Computed values

Formula, Symmetry, Method, Result, experiment
NbZn2Al, P4/mmm, r2SCAN, density 6.93 g/cm³; energy above competing phases -26 meV/atom; cohesive energy 3.57 eV/atom; states at Fermi level 0.21 per eV per atom, -
CdGa₄Sb₄Se, R3m, r2SCAN, density 5.51 g/cm³; energy above competing phases 7 meV/atom; cohesive energy 2.85 eV/atom, -
Ti₄CuGa₅, P4/m, r2SCAN, density 6.64 g/cm³; energy above competing phases 25 meV/atom; cohesive energy 4.13 eV/atom; states at Fermi level 0.59 per eV per atom, -
Dy₄CoCu₃, Pmm2, r2SCAN, density 9.04 g/cm³; energy above competing phases 22 meV/atom; states at Fermi level 0.59 per eV per atom, -
SrTe₃O₈, P4₂/m, r2SCAN+rVV10, density 6.32 g/cm³; energy above competing phases -44 meV/atom; cohesive energy 4.29 eV/atom, -
Tl₆Si₂O₇, P3̄, r2SCAN, density 7.12 g/cm³; energy above competing phases -67 meV/atom; cohesive energy 4.50 eV/atom, -
Mg₂Cd₂TeSe₃, C2, r2SCAN+rVV10, density 4.61 g/cm³; energy above competing phases 49 meV/atom; cohesive energy 3.11 eV/atom, -
BaSr₃O₄, Pm3̄m, r2SCAN, density 5.26 g/cm³; energy above competing phases 43 meV/atom; cohesive energy 5.23 eV/atom, -
NiMnF₆, R3̄, r2SCAN+U, density 4.12 g/cm³; energy above competing phases -75 meV/atom, -
Ru₂Al₃, P3̄m1, r2SCAN, density 6.12 g/cm³; energy above competing phases 271 meV/atom; states at Fermi level 0.27 per eV per atom, -
Ag5ScF8, C2, r2SCAN, density 5.98 g/cm³; energy above competing phases 29 meV/atom; cohesive energy 3.82 eV/atom, -
Zr5AuIn2, P4/mmm, PBEsol, density 8.81 g/cm³; energy above competing phases 41 meV/atom; states at Fermi level 0.98 per eV per atom, -
Sr₂Cu₂ZrS₅, C2/m, r2SCAN, density 4.44 g/cm³; energy above competing phases -40 meV/atom; cohesive energy 4.83 eV/atom, -
AgAuCd₂, Fm3̄m, r2SCAN, density 11.75 g/cm³; energy above competing phases 3 meV/atom; cohesive energy 2.27 eV/atom; states at Fermi level 0.24 per eV per atom, -
Pt₂Al, Pmma, r2SCAN, density 15.80 g/cm³; energy above competing phases -14 meV/atom; cohesive energy 5.89 eV/atom; states at Fermi level 0.17 per eV per atom, -
Cs3AgSe2, R-3c, r2SCAN+rVV10, density 4.21 g/cm³; energy above competing phases -11 meV/atom; cohesive energy 2.88 eV/atom, -
Bi₂Te₃ (bismuth telluride), C2/m, optB86b-vdW, density 7.85 g/cm³; energy above competing phases 61 meV/atom; states at Fermi level 0.02 per eV per atom, Bi2Te3 (R-3m): density 7.7 g/cm³ (300 K)
Fe₆CoSi, R3̄m, r2SCAN, density 7.64 g/cm³; energy above competing phases 22 meV/atom; cohesive energy 4.83 eV/atom; states at Fermi level 0.48 per eV per atom, -
Y4NiGa3, Pmm2, r2SCAN, density 5.63 g/cm³; energy above competing phases 47 meV/atom; cohesive energy 4.33 eV/atom; states at Fermi level 0.68 per eV per atom, -
wurtzite-stannite Ag₂HgGeS₄, -, r2SCAN, density 5.54 g/cm³; energy above competing phases -6 meV/atom; cohesive energy 3.03 eV/atom, Ag2HgGeS4 (orthorhombic): density 5.629 g/cm³ (X-ray density)
PrPt₂, Fd3̄m, r2SCAN, density 14.96 g/cm³; energy above competing phases -54 meV/atom; states at Fermi level 0.26 per eV per atom, -
kesterite Ag₂ZnSnTe₄, -, r2SCAN, density 5.87 g/cm³; energy above competing phases -11 meV/atom; cohesive energy 2.72 eV/atom, -
La2ZrO5, Pnma, r2SCAN, density 5.95 g/cm³; energy above competing phases 20 meV/atom; cohesive energy 7.21 eV/atom, -
CaY₃In₄, R3̄m, r2SCAN+rVV10, density 6.02 g/cm³; energy above competing phases 13 meV/atom; cohesive energy 3.83 eV/atom; states at Fermi level 0.49 per eV per atom, -
Na₂PtO₂, Immm, r2SCAN, density 6.71 g/cm³; energy above competing phases -30 meV/atom; cohesive energy 3.95 eV/atom, -
Sc2PdAl, Fm-3m, r2SCAN, density 4.90 g/cm³; energy above competing phases 63 meV/atom; states at Fermi level 0.59 per eV per atom, -
ZrSnO₃, R3̄, r2SCAN, density 4.70 g/cm³; energy above competing phases 136 meV/atom; cohesive energy 6.16 eV/atom, -
pyrite platinum diphosphide, -, r2SCAN, density 9.10 g/cm³; energy above competing phases -352 meV/atom; cohesive energy 4.94 eV/atom, density 9.238 g/cm³ (300 K)
Fe3NiH, Pm-3m, r2SCAN, density 7.86 g/cm³; energy above competing phases 80 meV/atom; cohesive energy 4.17 eV/atom; states at Fermi level 0.69 per eV per atom, -
Ba2P2Se6, P21/c, r2SCAN, density 4.54 g/cm³; energy above competing phases -71 meV/atom; cohesive energy 3.81 eV/atom, -
AlSbO₃, R3̄, r2SCAN+rVV10, density 4.70 g/cm³; energy above competing phases 1 meV/atom; cohesive energy 5.43 eV/atom, -
SrZnSbF, P4/nmm, r2SCAN+rVV10, density 5.69 g/cm³; energy above competing phases -18 meV/atom; cohesive energy 3.82 eV/atom, -